First-principles data

tetragonal SrYMg30O32 (strontium yttrium magnesium oxide) in P4/mmm by r²SCAN => Mg–O nearest-neighbor distance 1.97 Å, Y–O nearest-neighbor distance 2.20 Å, Sr–O nearest-neighbor distance 2.32 Å
hexagonal ErCl3O12 in P6_3/m by r²SCAN => Cl–O nearest-neighbor distance 1.40 Å, Er–O nearest-neighbor distance 2.32 Å
orthorhombic Ca11InSb9 (calcium indium antimonide) in Iba2 by r2SCAN+rVV10 => d_NN(Sb–Sb) 2.85 Å, In–Sb nearest-neighbor distance 2.89 Å, Ca–Sb nearest-neighbor distance 3.04 Å
monoclinic Sc2W4Ga3C3 (scandium tungsten gallium carbide) in C2/c by r²SCAN => W–C nearest-neighbor distance 2.07 Å, Sc–C nearest-neighbor distance 2.31 Å, d_NN(Ga–Ga) 2.73 Å
NdMo2SbO9 in C2/c by r²SCAN => Mo–O nearest-neighbor distance 1.74 Å, Sb–O nearest-neighbor distance 1.99 Å, Nd–O nearest-neighbor distance 2.41 Å
orthorhombic Ba2Ac2Fe4O11 (barium actinium iron oxide) in Cmmm by r2SCAN+U => Fe–O nearest-neighbor distance 1.88 Å, Ac–O nearest-neighbor distance 2.66 Å, Ba–O nearest-neighbor distance 2.83 Å
monoclinic intermetallic Co5Rh in C2/m by r²SCAN => d_NN(Co–Co) 2.36 Å, Co–Rh nearest-neighbor distance 2.53 Å
rhombohedral Rb2CePd3F12 (rubidium cerium palladium fluoride) in R-3m by r²SCAN => Pd–F nearest-neighbor distance 1.98 Å, Ce–F nearest-neighbor distance 2.15 Å, Rb–F nearest-neighbor distance 2.98 Å
trigonal MgPuS2 (magnesium plutonium sulfide) in P-3m1 by r²SCAN => Mg–S nearest-neighbor distance 2.61 Å, Pu–S nearest-neighbor distance 2.78 Å
ZnTiW(PO4)3 in R3c by r2SCAN+U => P–O nearest-neighbor distance 1.49 Å, Ti–O nearest-neighbor distance 1.89 Å, W–O nearest-neighbor distance 2.04 Å, Zn–O nearest-neighbor distance 2.13 Å
monoclinic Na2MnScS4 (sodium manganese scandium sulfide) in P2/m by r²SCAN => Mn–S nearest-neighbor distance 2.43 Å, Sc–S nearest-neighbor distance 2.55 Å, Na–S nearest-neighbor distance 2.79 Å
rhombohedral Ba2LaIr3O12 (barium lanthanum iridium oxide) in R-3m by r²SCAN => Ir–O nearest-neighbor distance 1.87 Å, Ba–O nearest-neighbor distance 2.55 Å, La–O nearest-neighbor distance 2.59 Å
cubic La4CuAl3O12 (lanthanum copper aluminum oxide) in Im-3m by r²SCAN => Al–O nearest-neighbor distance 1.86 Å, Cu–O nearest-neighbor distance 1.94 Å, La–O nearest-neighbor distance 2.69 Å
monoclinic intermetallic TiRhZn2 in P2_1/m by r²SCAN => d_NN(Zn–Zn) 2.51 Å, Ti–Rh nearest-neighbor distance 2.57 Å
Y6Mg5Ge in Cmmm by r²SCAN => Y–Ge nearest-neighbor distance 3.12 Å, Y–Mg nearest-neighbor distance 3.18 Å
tetragonal U2SbO2 in I4/mmm by r²SCAN => U–O nearest-neighbor distance 2.34 Å, U–Sb nearest-neighbor distance 3.36 Å
tetragonal intermetallic YPt2Zn4 in P4_2/mnm by r²SCAN => Pt–Zn nearest-neighbor distance 2.55 Å, Y–Pt nearest-neighbor distance 2.99 Å
tetragonal EuPd2Sb2 (europium palladium antimonide) in P4/nmm by r²SCAN => Pd–Sb nearest-neighbor distance 2.61 Å, Eu–Pd nearest-neighbor distance 3.47 Å
monoclinic C8H20Br4N2Pb in P2_1/c by r2SCAN+rVV10 => N–H nearest-neighbor distance 1.02 Å, H–C nearest-neighbor distance 1.09 Å, H–Br nearest-neighbor distance 2.32 Å, Pb–Br nearest-neighbor distance 2.99 Å
monoclinic ordered Ba0.5Sr2.5Ga2 in C2/m by r²SCAN => Sr–Ga nearest-neighbor distance 3.22 Å, Ba–Ga nearest-neighbor distance 3.40 Å
monoclinic NaTiSnCl6 (sodium titanium tin chloride) in C2/c by r2SCAN+U+rVV10 => Ti–Cl nearest-neighbor distance 2.43 Å, Na–Cl nearest-neighbor distance 2.71 Å, Sn–Cl nearest-neighbor distance 2.83 Å
orthorhombic Li6Sr3Nb2O11 (lithium strontium niobium oxide) in Pmma by r²SCAN => Li–O nearest-neighbor distance 1.80 Å, Nb–O nearest-neighbor distance 1.85 Å, Sr–O nearest-neighbor distance 2.47 Å
tetragonal FrNaS (francium sodium sulfide) in P4/nmm by r2SCAN+rVV10 => Na–S nearest-neighbor distance 2.82 Å, Fr–S nearest-neighbor distance 3.64 Å
Sc3NiAg in Fmmm by r²SCAN => d_NN(Ag–Ag) 2.60 Å, Sc–Ni nearest-neighbor distance 2.64 Å